Simulation summary

| Compound | Space group | Case | Theory | Remark | V/N [A^3/atom] |
|---|---|---|---|---|---|
| CuPt2W | P4/mmm, No. 123 | (100) plane strained biaxially by +1.5% | HISS+SOC | - | 15 |
| ordered AlAs0.25Sb0.75 | Amm2, No. 38 | - | PBEsol | - | 28 |
| SSc4 | R-3m, No. 166 | under 1 GPa | PBEsol | - | 22 |
| AgC2K | P4/mmm, No. 123 | - | PET-OMat-S (machine-learned potential) | - | 25 |
| B2MgS2Se2 | Cm, No. 8 | - | PBEsol | - | 18 |
| Be5CdS5Se | P3m1, No. 156 | - | HSE06 | - | 16 |
| Cu2SbSn | P-6m2, No. 187 | - | optB86b-vdW | - | 19 |
| HfSe6TiZr | P312, No. 149 | - | HSE06+D3(BJ) | - | 23 |
| AlAs5BGa3 | Imm2, No. 44 | - | PBEsol | - | 21 |
| Au3Cu2V | P4/mmm, No. 123 | - | HISS+SOC | not the ground state; doubtful | 15 |
| Al6As5Sb | P-4m2 | - | r²SCAN | - | 24 |
| ordered BeTe0.5Se0.5 | Cmmm, No. 65 | - | r²SCAN | - | 21 |
| AgPdPtZn | I4/mmm, No. 139 | - | r2SCAN+SOC | - | 15 |
| Au2Cu | C2/m | - | BEEF-vdW | - | 17 |
| KTlI2 | R3m | - | r2SCAN+SOC | - | 44 |
| B2NP | Pmc21 | +1.2% biaxial strain in the (001) plane | PBEsol | - | 9 |